amorphous In-Ga-Zn oxide (In:Ga:Zn = 3:1:1), O atom (bonded to 2 In; to 3 In without the defect; 1.92 Å from the defect) at an O vacancy with one H 3.6 Å away (charge -1; as H on metal; the missing O was bonded to 3 In; the metals nearest to the vacant site are Ga at 1.7 Å, In at 1.7 Å, In at 2.3 Å, In at 3.1 Å and In at 3.1 Å) | HSE06 on r2SCAN geometries (remark: such values missed their lab check; a learned potential made the glass; it may ionize in a larger cell; metals trap two of the electrons, and in HSE06 such forms are almost never as stable as charge +1) | ¹⁷O quadrupolar coupling constant C_Q 4.98 MHz
amorphous oxide with a metal composition of In:Ga:Zn = 2:1:3, O atom (bonded to 1 In and 3 Zn; 2.79 Å from the defect) at interstitial H (charge -1; as H on metal; nearest metals Zn at 1.7 Å, Zn at 1.7 Å, Zn at 2.6 Å, Zn at 2.7 Å and Zn at 3.0 Å) | LAK on r2SCAN geometries (remark: such values missed their lab check; a learned potential made the glass; usually not the lowest form at this charge; includes a lasting rearrangement of the glass) | ¹⁷O quadrupolar coupling constant C_Q -1.69 MHz
amorphous oxide with a metal composition of In:Ga:Zn = 3:2:1, O atom (bonded to 4 In; 3.61 Å from the defect) at interstitial H (charge -1; as a hydroxyl; nearest metals Ga at 2.5 Å, In at 2.6 Å, Zn at 2.6 Å, Zn at 3.0 Å and In at 3.1 Å) | LAK on r2SCAN geometries (remark: such values missed their lab check; a learned potential made the glass; it may ionize in a larger cell; metals trap two of the electrons, and in HSE06 such forms are almost never as stable as charge +1; includes a lasting rearrangement of the glass) | ¹⁷O quadrupolar coupling constant C_Q -1.25 MHz
amorphous oxide with a metal composition of In:Ga:Zn = 1:1:4, O atom (bonded to 1 In, 1 Ga and 2 Zn; 2.73 Å from the defect) at an O vacancy holding two H (charge +2; as one H on metal and a hydroxyl; the missing O was bonded to 1 In, 1 Ga and 2 Zn; nearest metals Ga at 1.9 Å, Zn at 2.0 Å, In at 2.6 Å, Ga at 3.3 Å and Zn at 3.5 Å) | r2SCAN (remark: such values missed their lab check; a learned potential made the glass; the structure isn't a minimum in HSE06) | ¹⁷O quadrupolar coupling constant C_Q 2.00 MHz | electric field gradient asymmetry parameter 0.58
amorphous oxide with a metal composition of In:Ga:Zn = 1:2:1, O atom (bonded to 2 In and 1 Ga; 2.66 Å from the defect) at an O vacancy (charge +2; the missing O was bonded to 2 In, 1 Ga and 1 Zn; nearest metals Ga at 2.1 Å, In at 2.3 Å, Zn at 2.6 Å, In at 3.1 Å and Zn at 3.3 Å) | HSE06 on r2SCAN geometries (remark: such values missed their lab check; a learned potential made the glass) | ¹⁷O quadrupolar coupling constant C_Q 4.63 MHz
indium gallium oxide (amorphous, 1 In per 5 Ga), O atom (bonded to 2 Ga; 2.81 Å from the defect) at interstitial H (charge -1; as H on metal; nearest metals Ga at 1.6 Å, Ga at 2.3 Å, Ga at 2.4 Å, Ga at 2.8 Å and Ga at 3.0 Å) | HSE06 on r2SCAN geometries (remark: such values missed their lab check; a learned potential made the glass; usually not the lowest form at this charge) | ¹⁷O quadrupolar coupling constant C_Q -6.09 MHz
indium gallium oxide (amorphous, 1 In per 1 Ga), O atom (bonded to 2 In and 1 Ga; to 1 In and 2 Ga without the defect; 3.84 Å from the defect) at an O vacancy holding one H (charge -1; as H on metal; the missing O was bonded to 3 In and 1 Ga; nearest metals Ga at 1.9 Å, In at 2.4 Å, In at 2.6 Å, In at 2.7 Å and In at 3.1 Å) | HSE06 on r2SCAN geometries (remark: such values missed their lab check; a learned potential made the glass; it may ionize in a larger cell; metals trap two of the electrons, and in HSE06 such forms are almost never as stable as charge +1; includes a lasting rearrangement of the glass) | ¹⁷O quadrupolar coupling constant C_Q 5.13 MHz
gallium zinc oxide (amorphous, 1 Ga per 1 Zn), O atom (bonded to 2 Ga and 1 Zn; 3.31 Å from the defect) at an O vacancy (charge +2; the missing O was bonded to 2 Ga and 1 Zn; nearest metals Ga at 2.0 Å, Ga at 2.1 Å, Zn at 2.5 Å, Ga at 3.3 Å and Ga at 3.4 Å) | r2SCAN (remark: such values missed their lab check; a learned potential made the glass) | ¹⁷O quadrupolar coupling constant C_Q 4.96 MHz | electric field gradient asymmetry parameter 0.27
amorphous oxide with a metal composition of In:Ga:Zn = 1:3:2, O atom (bonded to 1 In and 2 Ga; 2.57 Å from the defect) at an O vacancy (charge +2; the missing O was bonded to 2 In, 1 Ga and 1 Zn; nearest metals Zn at 2.2 Å, In at 2.3 Å, In at 2.3 Å, Ga at 2.9 Å and Ga at 3.2 Å) | HSE06 on r2SCAN geometries (remark: such values missed their lab check; a learned potential made the glass) | ¹⁷O quadrupolar coupling constant C_Q 4.31 MHz
amorphous oxide with a metal composition of In:Ga:Zn = 5:1:3, O atom (bonded to 1 In, 2 Ga and 1 Zn; to 1 In and 2 Ga without the defect; 3.63 Å from the defect) at an O vacancy holding one H (charge -1; as H on metal; the missing O was bonded to 2 In and 2 Zn; nearest metals In at 1.6 Å, In at 2.0 Å, Zn at 2.1 Å, Zn at 3.2 Å and Zn at 3.5 Å) | HSE06 on r2SCAN geometries (remark: such values missed their lab check; a learned potential made the glass; metals trap two of the electrons, and in HSE06 such forms are almost never as stable as charge +1; the sign means little, as η is near 1) | ¹⁷O quadrupolar coupling constant C_Q -3.66 MHz
gallium zinc oxide (amorphous, 1 Ga per 5 Zn), O atom (bonded to 4 Zn at 1.91 to 2.03 Å), defect-free, quenched sample 3 | r2SCAN (remark: such values missed their lab check; a learned potential made the glass; the sign means little, as η is near 1) | ¹⁷O quadrupolar coupling constant C_Q 2.12 MHz | electric field gradient asymmetry parameter 0.96
gallium zinc oxide (amorphous, 5 Ga per 1 Zn), O atom (of a hydroxyl; neighbours Ga at 1.96 Å (which has 5 O), Ga at 1.97 Å (5 O); H at 0.974 Å; 0.97 Å from the defect) at interstitial H (charge -1; as a hydroxyl; nearest metals Ga at 2.4 Å, Ga at 2.5 Å, Ga at 2.5 Å, Ga at 2.7 Å and Ga at 2.9 Å) | LAK on r2SCAN geometries (remark: such values missed their lab check; a learned potential made the glass; metals trap two of the electrons; includes a lasting rearrangement of the glass) | ¹⁷O quadrupolar coupling constant C_Q -6.64 MHz | electric field gradient asymmetry parameter 0.76
indium zinc oxide (amorphous, 2 In per 1 Zn), O atom (bonded to 2 In and 2 Zn at 1.96 to 2.23 Å), defect-free, quenched sample 4 | r2SCAN (remark: such values missed their lab check; a learned potential made the glass) | ¹⁷O quadrupolar coupling constant C_Q 1.93 MHz | electric field gradient asymmetry parameter 0.62
indium gallium oxide (amorphous, 1 In per 2 Ga), O atom (bonded to 4 Ga; 2.73 Å from the defect) at an O vacancy (charge +2; the missing O was bonded to 1 In and 2 Ga; nearest metals Ga at 1.7 Å, Ga at 2.0 Å, In at 2.5 Å, Ga at 3.0 Å and Ga at 3.0 Å) | r2SCAN (remark: such values missed their lab check; a learned potential made the glass) | ¹⁷O quadrupolar coupling constant C_Q -3.04 MHz | electric field gradient asymmetry parameter 0.83
amorphous In-Ga-Zn oxide (In:Ga:Zn = 10:1:1), O atom (bonded to 2 In and 1 Ga; 2.77 Å from the defect) at an O vacancy holding one H (charge -1; as H on metal; the missing O was bonded to 2 In and 1 Ga; nearest metals In at 1.6 Å, In at 2.1 Å, Ga at 2.4 Å, Zn at 3.6 Å and In at 3.9 Å) | r2SCAN (remark: such values missed their lab check; a learned potential made the glass; it may ionize in a larger cell; metals trap two of the electrons, and in HSE06 such forms are almost never as stable as charge +1) | ¹⁷O quadrupolar coupling constant C_Q -2.68 MHz | electric field gradient asymmetry parameter 0.76
amorphous In-Zn oxide (In:Zn = 5:1), O atom (bonded to 3 In; 3.89 Å from the defect) at interstitial H (charge -1; as a hydroxyl; nearest metals Zn at 2.4 Å, In at 2.6 Å, In at 2.9 Å, In at 3.0 Å and In at 3.0 Å) | LAK on r2SCAN geometries (remark: such values missed their lab check; a learned potential made the glass; the structure isn't a minimum in HSE06; it may ionize in a larger cell; metals trap two of the electrons, and in HSE06 such forms are almost never as stable as charge +1; includes a lasting rearrangement of the glass) | ¹⁷O quadrupolar coupling constant C_Q 4.30 MHz
amorphous oxide with a metal composition of In:Ga:Zn = 1:4:1, O atom (bonded to 2 Ga and 2 Zn at 1.87 to 2.39 Å), defect-free, quenched sample 8 | HSE06 on r2SCAN geometries (remark: such values missed their lab check; a learned potential made the glass) | ¹⁷O quadrupolar coupling constant C_Q 4.62 MHz
amorphous In2O3 (a-In2O3), O atom (bonded to 4 In at 2.07 to 2.30 Å) (the higher in coupling of 2 such), defect-free, quenched sample 5 | HSE06 on r2SCAN geometries (remark: such values missed their lab check; a learned potential made the glass) | ¹⁷O quadrupolar coupling constant C_Q 2.69 MHz
amorphous In-Ga-Zn oxide (In:Ga:Zn = 2:3:1), O atom (bonded to 1 In, 2 Ga and 1 Zn at 1.87 to 2.20 Å), defect-free, quenched sample 8 | r2SCAN (remark: such values missed their lab check; a learned potential made the glass) | ¹⁷O quadrupolar coupling constant C_Q 3.16 MHz | electric field gradient asymmetry parameter 0.55
indium gallium oxide (amorphous, 2 In per 1 Ga), O atom (bonded to 3 In and 1 Ga at 1.81 to 2.63 Å), defect-free, quenched sample 3 | HSE06 on r2SCAN geometries (remark: such values missed their lab check; a learned potential made the glass) | ¹⁷O quadrupolar coupling constant C_Q 3.28 MHz
gallium zinc oxide (amorphous, 1 Ga per 2 Zn), O atom (bonded to 1 Ga and 2 Zn; 1.92 Å from the defect) at an O vacancy (charge +2; the missing O was bonded to 3 Zn; nearest metals Zn at 1.8 Å, Zn at 1.9 Å, Ga at 3.0 Å, Ga at 3.1 Å and Ga at 3.2 Å) | r2SCAN (remark: such values missed their lab check; a learned potential made the glass; includes a lasting rearrangement of the glass) | ¹⁷O quadrupolar coupling constant C_Q -4.57 MHz | electric field gradient asymmetry parameter 0.77
amorphous InGaZnO4 (cooled at 3 K/ps), O atom (bonded to 2 In and 2 Zn at 1.92 to 2.21 Å), defect-free, quenched sample 6 | r2SCAN (remark: such values missed their lab check; a learned potential made the glass) | ¹⁷O quadrupolar coupling constant C_Q 2.35 MHz | electric field gradient asymmetry parameter 0.16
amorphous Ga2O3 (a-Ga2O3), O atom (neighbours Ga at 1.75 Å (which has 4 O), Ga at 1.82 Å (3 O); 2.9 Å from the defect) at an O vacancy holding one H (charge -1; as H on metal; the missing O was bonded to 3 Ga; nearest metals Ga at 1.9 Å, Ga at 1.9 Å, Ga at 2.0 Å, Ga at 2.6 Å and Ga at 3.2 Å) | LAK on r2SCAN geometries (remark: such values missed their lab check; a learned potential made the glass; metals trap two of the electrons; the sign means little, as η is near 1) | ¹⁷O quadrupolar coupling constant C_Q -4.70 MHz | electric field gradient asymmetry parameter 0.98
indium gallium oxide (amorphous, 3 In per 1 Ga), O atom (bonded to 4 In; 2.47 Å from the defect) at interstitial H (charge +1; as a hydroxyl; nearest metals In at 2.4 Å, In at 2.6 Å, In at 2.6 Å, In at 2.8 Å and In at 2.9 Å) | HSE06 on r2SCAN geometries (remark: such values missed their lab check; a learned potential made the glass) | ¹⁷O quadrupolar coupling constant C_Q -2.05 MHz